In-Ga-Zn oxide (amorphous, 1:3:6 metal atomic ratio), O atom (neighbours Zn at 1.97 Å (which has 4 O), Ga at 2.02 Å (5 O), Zn at 2.10 Å (5 O), In at 2.16 Å (6 O)), defect-free, quenched sample 5 by HSE06 ΔSCF on r2SCAN geometries (remark: not checked against measurements; a learned potential made the glass) => core-level O 1s binding-energy shift (relative to its element's mean in the defect-free film) -0.50 eV